| Compound | Case | Functional | Remark | Result |
|---|---|---|---|---|
| reaction Rh(C2H4)2(acac)* → Rh(C2H4)2* + acac* on Rh(111) precovered with 15.9 Zn per nm² | 1.57 nm² cell, acac: acetylacetonate | RPBE//rev-vdW-DF2 | DFT didn't follow the whole path; the reactant is unbound in this method, so this means little | activation barrier from the adsorbed reactant 1.81 eV |
| the reaction CH3CH(CH3)OH* → CH3CH(CH2)OH* + H* on Ir(111) precovered with 7.8 CO per nm² | 1.03 nm² cell | r2SCAN+rVV10//rev-vdW-DF2 | the same calculation in rev-vdW-DF2 missed its lab check on clean surfaces' barriers; the layer rearranges into a higher form than its reference, and a lower one may exist | activation barrier from the adsorbed reactant 0.94 eV; energy of the transition state relative to the gas-phase reactant 0.15 eV; energy of the transition state less that on the clean surface, both relative to the gas 0.65 eV |
| dissociation of adsorbed RuO<sub>3</sub>(OH) into adsorbed RuO<sub>4</sub> and H on the Al/Ru-terminated RuAl(110) surface | - | optB88-vdW//rev-vdW-DF2 | the same calculation in rev-vdW-DF2 missed its lab check | activation barrier from the adsorbed reactant 0.88 eV |
| CH<sub>3</sub>CNCH<sub>3</sub>* dissociation to CH<sub>3</sub>N* + CH<sub>3</sub>C* on NiAl(100)-Al | - | optB88-vdW//rev-vdW-DF2 | the same calculation in rev-vdW-DF2 missed its lab check | activation barrier from the adsorbed reactant 0.85 eV |
| reaction Zr(N(CH3)2)* → Zr(CH3NCH2)* + H* on Al-terminated D023-ZrAl3(110) | - | RPBE//rev-vdW-DF2 | the barrier may be too low, as DFT didn't follow the whole path | activation barrier from the adsorbed reactant 1.19 eV |
| surface reaction CH<sub>3</sub>N(CH)CHC(CH<sub>2</sub>)O(a) → CH<sub>3</sub>NCHC(CH<sub>2</sub>)O(a) + CH(a) on NiSi(010) terminated by both Ni and Si atoms (cell with b < a < c) | - | optB88-vdW//rev-vdW-DF2 | the same calculation in rev-vdW-DF2 missed its lab check | activation barrier from the adsorbed reactant 1.17 eV |
| reaction N2H4* → 2 NH2* on Ru(0001) precovered with 1.3 hfac per nm² | 1.59 nm² cell, hfac: hexafluoroacetylacetonate | RPBE//rev-vdW-DF2 | - | activation barrier from the adsorbed reactant 0.58 eV; reverse activation barrier from the separately adsorbed products 1.50 eV |
| CH<sub>3</sub>CH(CH<sub>3</sub>)NC(CH<sub>2</sub>)NC(CH<sub>3</sub>)CH<sub>3</sub>* → CH<sub>3</sub>CH(CH<sub>3</sub>)NC(CH<sub>2</sub>)NC(CH<sub>2</sub>)CH<sub>3</sub>* + H* on Al/Cu-terminated η2-CuAl(001) (axes b < c < a) | - | r2SCAN+rVV10//rev-vdW-DF2 | the same calculation in rev-vdW-DF2 missed its lab check; the barrier may be far too high, as the path may not begin at the reactant's lowest pose | activation barrier from the adsorbed reactant 0.88 eV |